Within r2SCAN+rVV10, Pnma Ru4Si3(010) on P2_1/m TiS3(001) (remark: this method failed a lab check: work of separation) is found to have an ideal work of separation of 0.945 J m⁻².

Within r2SCAN+rVV10, Pm-3m Mg3NF3(100) on Fm-3m GeTe(100) is found to have an ideal work of separation of 0.681 J m⁻², a closest atomic contact across the interface of 2.24 angstrom and an interface dipole potential step ΔV of -2.20 eV.

Fm-3m Al(111) on P63/mmc Ho(0001), fit 2 was studied in r2SCAN+rVV10, where its ideal work of separation equals 2.68 J m⁻², its closest atomic contact across the interface equals 2.85 angstrom and its contact potential difference Φ(film) − Φ(substrate) equals 0.783 eV.

I4/mmm TiGa3(001) on I41/amd Mg2NF(001) was studied in r2SCAN+rVV10 (remark: this method failed a lab check: work of separation), where its ideal work of separation equals 1.06 J m⁻².

P-3m1 ZrS2(0001) on P-3m1 SrMg2Bi2(0001) was studied in r2SCAN+rVV10, where its ideal work of separation equals 0.576 J m⁻², its closest atomic contact across the interface equals 2.58 angstrom and its interface dipole potential step ΔV equals 1.53 eV.

Fm-3m CeO2(110) on I-42d CuInS2(110) was studied in r2SCAN+rVV10, where its ideal work of separation equals 1.32 J m⁻², its closest atomic contact across the interface equals 1.95 angstrom and its interface dipole potential step ΔV equals -1.74 eV.

Within r2SCAN+rVV10, P-4m2 AlGaAs2(100) [zincblende (110)] on I-42d AgInS2(110) is found to have an ideal work of separation of 1.63 J m⁻², a closest atomic contact across the interface of 2.27 angstrom and an interface dipole potential step ΔV of -0.140 eV.

I41/amd WB(001) on Pm-3m SrZrO3(100) was studied in r2SCAN+rVV10 (remark: this method failed a lab check: work of separation), where its ideal work of separation equals 1.49 J m⁻².

Fm-3m Ag(100) on Pnma Sn2S3(001) was studied in r2SCAN+rVV10 (remark: this method failed a lab check: work of separation), where its ideal work of separation equals 0.683 J m⁻².

R-3m KYS2(10-14) on Fd-3m Ge(110) was studied in r2SCAN+rVV10, where its ideal work of separation equals 0.580 J m⁻², its closest atomic contact across the interface equals 2.45 angstrom and its interface dipole potential step ΔV equals -1.45 eV.

Within r2SCAN+rVV10, Pm-3m HoMg(100) on Fm-3m YSb(100) is found to have an ideal work of separation of 1.59 J m⁻², a closest atomic contact across the interface of 2.94 angstrom and a contact potential difference Φ(film) − Φ(substrate) of -1.03 eV.

Fm-3m TiN(100) on Pmmn Cu3Al(001) was studied in r2SCAN+rVV10, where its ideal work of separation equals 1.66 J m⁻², its closest atomic contact across the interface equals 2.03 angstrom and its contact potential difference Φ(film) − Φ(substrate) equals -1.95 eV.